Hf3Zr2N5 (#139), [100], [001] shear strain component = +2.25%; DFT-LDA; electronic density of states near the Fermi level (within about 0.2 eV) 0.310 states/eV per atom; strain energy 2.369 meV/atom; shear stress σs 2.971 GPa
FeB-type TiSi (#62), pressure: 7.5 GPa; DFT-LDA; electronic density of states near the Fermi level (within about 0.2 eV) 0.275 states/eV per atom
Sr2TiNbO6 (#123), at the lattice parameters of Sr2ZrNbO6; DFT (PBE); electronic density of states near the Fermi level (within about 0.2 eV) 0.254 states/eV per atom
LiIn (#123); WC; electronic density of states near the Fermi level (within about 0.2 eV) 0.290 states/eV per atom; average Fermi velocity 11.90 10⁵ m/s
Ti3Ir3GeSi2 (#189); DFT (PBE); electronic density of states near the Fermi level (within about 0.2 eV) 0.704 states/eV per atom
TiWSe2 (P-3m1); DFT (PBE); electronic density of states near the Fermi level (within about 0.2 eV) 0.742 states/eV per atom; average Fermi velocity 3.824 10⁵ m/s
Au3CdNiSe4 (#215); r2SCAN+rVV10; electronic density of states near the Fermi level (within about 0.2 eV) 0.525 states/eV per atom; spin polarization near the Fermi level 22.41 %; maximum spin magnetic moment on a single atom 0.901 μB
Pt2Au2CdGe (#187), pressure: 3 GPa; DFT (PBE); electronic density of states near the Fermi level (within about 0.2 eV) 0.392 states/eV per atom
CuNi3Sn2Bi (Cm), +2% uniaxial strain along [001], other dimensions held; DFT (PBE); electronic density of states near the Fermi level (within about 0.2 eV) 0.596 states/eV per atom; strain energy 2.892 meV/atom; uniaxial stress (tension positive) 2.448 GPa
BiRuFe2O6 (#146); SCAN; electronic density of states near the Fermi level (within about 0.2 eV) 0.453 states/eV per atom; spin polarization near the Fermi level -99.72 %; maximum spin magnetic moment on a single atom 3.910 μB
RhCo (#187), under biaxial strain of +3% in the (0001) plane, other dimensions fixed; rev-vdW-DF2; electronic density of states near the Fermi level (within about 0.2 eV) 1.210 states/eV per atom; average Fermi velocity 3.325 10⁵ m/s; spin polarization near the Fermi level -16.70 %; maximum spin magnetic moment on a single atom 1.941 μB; strain energy 34.63 meV/atom; mean in-plane stress σ∥ (positive = tensile) 13.91 GPa
Sc3CoBC3 (Cm); r2SCAN meta-GGA; electronic density of states near the Fermi level (within about 0.2 eV) 0.415 states/eV per atom
CuMgO2, ultrathin sheet, at the lattice parameters of SnMgO2; DFT (PBE); electronic density of states near the Fermi level (within about 0.2 eV) 0.561 states/eV per atom; spin polarization near the Fermi level -89.79 %; maximum spin magnetic moment on a single atom 0.538 μB
WP (#187); DFT (PBE); electronic density of states near the Fermi level (within about 0.2 eV) 0.391 states/eV per atom; average Fermi velocity 6.704 10⁵ m/s
Ta2Ag (#140), at the lattice parameters of Ta2Ni; MS2; electronic density of states near the Fermi level (within about 0.2 eV) 0.612 states/eV per atom
TaNbC (P3m1); DFT-LDA; electronic density of states near the Fermi level (within about 0.2 eV) 0.324 states/eV per atom; average Fermi velocity 3.375 10⁵ m/s